r2SCAN-D4//ωB97X-D3(BJ) predicts that the gas-phase dissociative electron attachment e⁻ + dmap → (CH3)2NCH2CHCH3⁻ + O (parent molecule: 1-dimethylamino-2-propoxyl radical) (remark: not checked against measurements) has a thermochemical threshold E$_{th}$(0 K) of 4.25 eV.
rev-vdW-DF2 gives P(CH$_{3}$)$_{3}$* → P(CH$_{3}$)$_{2}$* + CH$_{3}$* on Al-terminated θ-CuAl$_{2}$(001) a C-P bond length in the transition state (breaking bond) of 2.37 Å, a magnitude of the imaginary frequency at the transition state in the rigid-slab approximation of 409 cm⁻¹, a q$_{ads}$(TS), net Bader charge of -0.77 e and a zero-point energy contribution to the forward activation barrier of -0.11 eV.
r2SCAN+rVV10 predicts that an isolated slab with 6 metal-atom layers built from bulk P42/nmc ZrO$_{2}$ in the (110) orientation (Miller indices referred to a 3.6 × 3.6 × 5.2 Å cell, under -1.5% biaxial strain, clean surfaces) (remark: not checked against measurements; it may have no barrier to the lower form; only metastable) has a mean nearest-neighbor cation–anion distance in cation layer 1 from the surface (two-face average) of 2.073 Å, a mean nearest-neighbor cation–anion distance in cation layer 2 from the surface (two-face average) of 2.147 Å and a mean nearest-neighbor cation–anion distance in cation layer 3 from the surface (two-face average) of 2.155 Å.
scalar-relativistic MP2 gives the B–Co pair (neutral atoms, isolated) (lowest-energy state found, zero impact parameter, as a function of c.m. collision energy) (remark: not checked against measurements) a minimum interatomic separation R$_{min}$ in a collision at 100 eV of 0.674 Å, a minimum interatomic separation R$_{min}$ in a collision at 300 eV of 0.4972 Å, a minimum interatomic separation R$_{min}$ in a collision at 1000 eV of 0.3147 Å and a minimum interatomic separation R$_{min}$ in a collision at 3000 eV of 0.1939 Å.
unimolecular rate theory on ωB97M-V//PBE0-D3(BJ) predicts that gaseous AlH2(N(CH3)2) (10 Pa mixed with 100 Pa of N$_{2}$) (remark: this method missed its lab check on main-group rates) has a log10(total rate constant/s⁻¹) for single-step unimolecular thermal decomposition at 100 °C of -9.3, a log10(total rate constant/s⁻¹) for single-step unimolecular thermal decomposition at 200 °C of -4.5, a log10(total rate constant/s⁻¹) for single-step unimolecular thermal decomposition at 300 °C of -1.3, a log10(total rate constant/s⁻¹) for single-step unimolecular thermal decomposition at 400 °C of 0.9 and a temperature at which the total single-step unimolecular decomposition rate constant reaches 0.01 s⁻¹ of 275 °C.
a collision-limit estimate on PBE0-D3(BJ) with Lindemann falloff predicts that the gas-phase reaction cyclo[C(CH3)CH2CH2CH2CH] → cyclo[C(CH3)CHCH2CH2CH] + H (remark: not checked against measurements) has a decadic logarithm of the maximum rate coefficient in s⁻¹ at 300 °C in 100 Pa of N$_{2}$ of -13.6.
ωB97M-V//ωB97X-D3(BJ) predicts that the gas-phase dissociative ionization e⁻ + Rh(OMe) → Rh + OCH3⁺ (rearranged) + 2 e⁻ (remark: not checked against measurements; a ground state's spin is unsure; an atom's spin-orbit lowering may be too small) has a thermochemical threshold E$_{th}$(0 K) of 9.85 eV.
scalar-relativistic ωB97M-V predicts that the Os–Bi pair (neutral atoms, isolated) (lowest potential curve found, separated-atom asymptote set to zero) (remark: not checked against measurements; lacks spin-orbit coupling, which matters here) has an E$_{int}$ at R = 2 Å of 1.992 eV, an E$_{int}$ at R = 2.2 Å of -0.853 eV and an E$_{int}$ at R = 2.4 Å of -1.656 eV.
HSE06 at r2SCAN's lattice predicts that the H$_{i}$-H$_{i}$ associate in zincblende Si$_{0.5}$Ge$_{0.5}$ (an ordered alloy, charge 0, C2v symmetry, local vibrational mode: the 3rd highest of 4, mainly a rattling of the whole H2 molecule) has a harmonic wavenumber for a supercell of 64 lattice sites with single-k-point sampling of 743 cm⁻¹.
r2SCAN ΔSCF predicts that a Ga atom (neighbours O at 1.83, 1.84, 1.85 and 1.86 Å; nearest metal Ga at 3.05 Å; 2.5 Å from the defect) at interstitial H (charge +1; as a hydroxyl; nearest metals Ga at 2.3 Å, Ga at 2.4 Å, Ga at 2.5 Å, Ga at 2.5 Å and Ga at 3.1 Å) in Ga-Zn-O in the amorphous phase (Ga:Zn at. ratio 5:1) (remark: not checked against measurements; a learned potential made the glass; without the cell's charged background, about 0.2 eV higher per unit of positive charge) has a ΔBE(Ga 2p) relative to the Ga mean in the defect-free film of 0.36 eV.
transition-state theory on optB88-vdW//r2SCAN+rVV10 gives the reaction O-H* + Ru(tmm)(CO)3 → O-Ru(CO)3(tmm·H)* (Ru(tmm)(CO)3 = tricarbonyl(trimethylenemethane)ruthenium) at a full inhibitor layer of HCOOH (bound by HCOOH + OH* → CHO2* + H2O; 4.1 per nm²), less one molecule per cell, on amorphous SiO$_{2}$ surface with an OH density of 4.1 nm⁻² (cell footprint 1.45 nm², gas pressure set to 10 Pa) (remark: not checked against measurements; one patch of a glass that a learned potential made; the product can fall back, so it assumes a further step that takes 1 s; the slab has a lower form; with estimated vibrations) a lg(r$_{net}$ / s⁻¹) per site, competing pathways excluded, T = 150 °C of -11.9, a lg(r$_{net}$ / s⁻¹) per site, competing pathways excluded, T = 250 °C of -12.4 and a lg(r$_{net}$ / s⁻¹) per site, competing pathways excluded, T = 350 °C of -12.7.
r2SCAN ΔSCF on r2SCAN+rVV10 geometries predicts that a surface Co atom (bonded to 6 Si, and to N of the adsorbate; 0.5 Å below the adsorbate-free surface's top heavy atom; one of 2 alike) beside reacted NF3 (split into N (on Co and Si) and 3 × F (on Si)) on Si-terminated bare CoSi$_{2}$(111) surface (outermost trilayer Si-Co-Si) (surface coverage 0.91 nm⁻²) (remark: its lab check passed, but had no case like this; other products may be lower) has a Co 2p3/2 CLS relative to the substrate component of -0.37 eV, a Co 2p3/2 XPS shift due to initial-state effects, measured from the substrate's own peak of -0.16 eV and a Co 2p3/2 core-level shift from the substrate line (final-state part only) of -0.21 eV.
r2SCAN on HSE06 geometries gives the point defect Fe$_{i}$ in gallium nitride (charge +1, spin 3/2, about C3v symmetry, nucleus: N with 4 Ga at 1.95 to 2.00 Å, 2.47 Å from the atom with the most spin, mean of 3 alike) a ¹⁴N nuclear quadrupole coupling constant of -0.34 MHz and a ∫(ρ↑ − ρ↓) dV over the atom's Voronoi cell of 0.032 electrons.
RPBE on rescaled r2SCAN geometries predicts that an unsupported (100) film with a thickness of 0.66 nm, made of cobalt monosilicide in P2$_{1}$3 (12-atomic-layer slab, Co/Si termination on both sides, each cleaved 1.32 Å above the next Co/Si layer, in-plane current along the less conductive <100> direction at 300 K) (remark: not checked against measurements; functionals differ widely on its moments) has a width-normalised ballistic conductance for a chemical potential shift of -0.2 eV of 3.78 G₀/nm, a width-normalised ballistic conductance for a chemical potential shift of -0.1 eV of 4.14 G₀/nm, a width-normalised ballistic conductance for a chemical potential shift of +0.1 eV of 2.86 G₀/nm and a width-normalised ballistic conductance for a chemical potential shift of +0.2 eV of 3.19 G₀/nm.
ωB97M-V//ωB97X-D3(BJ) predicts that the gas-phase dissociation Al(nBu)Cl2⁻ → AlCl2 + nBu⁻ (remark: not checked against measurements) has a fragmentation energy at 0 K of 4.23 eV.
HSE06 on r2SCAN geometries predicts that an added Rh atom in a-HfO$_{2}$ (charge q = 0, average of all cells) (remark: not checked against measurements; a learned potential made the glass) has a migration barrier over 10 Å from the lowest-energy site of 2.41 eV.
r2SCAN with a full core hole predicts that the mean spectrum of 32 random O atoms in amorphous phase of In-Ga-Zn-O with 1:1:4 cation stoichiometry (no defects present, broadening width 1 eV, energy scale anchored to the peak measured in ZnO) (remark: such values missed their lab check; a learned potential made the glass) has an O K-edge XANES onset energy at σ = 0.25 Mb of 532.02 eV, a center of mass of the O K-edge XAS spectrum between 528 and 548 eV of 538.55 eV and an energy of the absorption maximum in the single-peaked O K-edge spectrum of 534.8 eV.
r2SCAN + spin-orbit coupling gives Ir3 V1 in Pm-3m (remark: not checked against measurements) a squared intraband plasma frequency in energy units, ħ²ω_p² of 28.0 eV².
r2SCAN-D4//ωB97X-D3(BJ) predicts that Cr(CO)$_{2}$ → Cr(CO) + CO (gas phase) (remark: not checked against measurements) has a bond dissociation energy (BDE) at 0 K of 1.02 eV.
rev-vdW-DF2 predicts that *HCN → *CH + *N over Ir(111) (remark: not checked against measurements) has a ΔE of reaction with adsorbates at infinite separation of -0.89 eV.
HSE06 on r2SCAN+rVV10 geometries predicts that the polar Pca2₁ phase of HfO$_{2}$ with 18.8 cat.% Ce (stress-free, single Hf$_{26}$Ce$_{6}$O$_{64}$ special quasirandom structure, collective polarization reversal through the nonpolar tetragonal intermediate) has a calculated energy gap (at the transition state) of 3.90 eV.
transition-state theory on r2SCAN+rVV10 predicts that the reaction Hf(NMe2)4 → C8H23HfN4* + H* (by C-H scission, on the surface's metal atoms; Hf(NMe2)4 = tetrakis(dimethylamido)hafnium) at a full inhibitor layer of butanal (bound by butanal → C4H7O* + ½ H2; 5.6 per nm²), less one molecule per cell, on pristine TiN(100) (cell footprint 1.78 nm², gas pressure set to 10 Pa) (remark: not checked against measurements; a higher saddle may lie on the way; an unconfirmed saddle; assumes that the H is carried off; with estimated vibrations) has a lg(r$_{net}$ / s⁻¹) per site, competing pathways excluded, T = 150 °C of -25.4, a lg(r$_{net}$ / s⁻¹) per site, competing pathways excluded, T = 250 °C of -22.0 and a lg(r$_{net}$ / s⁻¹) per site, competing pathways excluded, T = 350 °C of -19.7.
r2SCAN on r2SCAN+rVV10 geometries predicts that one Kr atom in hydrogenated amorphous silicon carbonitride (SiCN:H) with 39% H (modelled as Si36N22C28H54) (at one cell's lowest site, centred 2.97 Å from the nearest atom of the undisturbed glass, closest contact Kr to H 2.97 Å) (remark: not checked against measurements; the glass is a bond-switching model) has an E(host + dissolved gas) − E(host) − E(free gas) of -0.08 eV.
ωB97M(2)//PBE0-D3(BJ) predicts that the gas-phase reaction AlHMe2 + H2O → AlMe2(OH) + H2 (remark: not checked against measurements) has an enthalpy of reaction at 298 K of -130.1 kJ mol⁻¹.
PBE0-D3(BJ)//ωB97X-D3(BJ) predicts that the product complex of the gas-phase ligand exchange Ir(acac)(CO)2 + SiH2Cl2 → IrCl(CO)2 + SiH2ClOC(CH3)(CHC(CH3)(O)) (singlet; acac: acetylacetonate) (remark: not checked against measurements) has an enthalpy change from the free reactants at 298 K of -31.1 kJ mol⁻¹.
r2SCAN gives tetragonal (P42/nmc) ZrO2 with Ge on 12.5% of the cation sites (stress-free, one quasi-random Zr28Ge4O64 cell) (remark: not checked against measurements; the tetragonal cell is distorted, and is tetragonal only on average) a calculated energy gap (counting any defect levels) of 4.23 eV.
CCSD(T)//ωB97X-D3(BJ) predicts that the gas-phase electron-impact dissociative ionization e + CHClI$_{2}$ → CClI$_{2}$⁺ + H + 2e has a thermochemical threshold E$_{th}$(0 K) of 11.50 eV.
ωB97M-V//ωB97X-D3(BJ) predicts that gaseous NbS⁻ (triplet, anion of: niobium monosulfide) (remark: the singlet is spin-contaminated, so the true gap is probably about twice this; a ground state's spin is unsure; spin-contaminated) has an E(singlet) − E(triplet) of 0.46 eV.
r2SCAN with semicore states gives an O atom (bonded to 3 In at 1.99 to 2.08 Å) in In-Ga-O in the amorphous phase (In:Ga at. ratio 2:1) (non-defective cell, melt-quench realization 1) (remark: such values missed their lab check; a learned potential made the glass) a ¹⁷O quadrupole coupling C_Q (eQV_zz/h) of 5.07 MHz.
r2SCAN ΔSCF on HSE06 geometries predicts that an O atom (bonded to 3 Al at 1.76 to 1.87 Å; 4.9 Å into the amorphous Al2O3 from the interface) in a stack of (100)-oriented orthorhombic HfO$_{2}$ on amorphous Al$_{2}$O$_{3}$ (remark: atoms' shifts narrowly missed their lab check; one small model of the interface; the band offset between the layers probably has the wrong sign) has an O 1s photoelectron peak shift in binding energy, zeroed at the mean line within the orthorhombic HfO$_{2}$ film of 0.31 eV.
r2SCAN predicts that an extra Ti atom in amorphous W2N (relaxed from the largest voids, mean over sites) (remark: this method missed its lab check; a learned potential made the glass; other atoms move most in some hops; the glass settled further at some sites; a lower path may be missing; single hops understate the barrier to diffusion) has a single-hop diffusion barrier, easiest hop of 1.98 eV and a solution energy at the transition state of the lowest-barrier hop (bulk Ti reference) of 0.19 eV.
one-shot HSE06 on r2SCAN+rVV10 orbitals and geometries predicts that a vacuum-separated HfO$_{2}$ (100) slab containing 6 cation layers and constructed from the monoclinic structure (space group P21/c) (clean film held at +3% biaxial lattice strain) (remark: not checked against measurements; the k-mesh can miss a band edge) has an average ionization potential of the two surfaces of 8.32 eV, an electron affinity averaged over both surfaces of 3.04 eV and a calculated energy gap (counting any surface states) of 5.29 eV.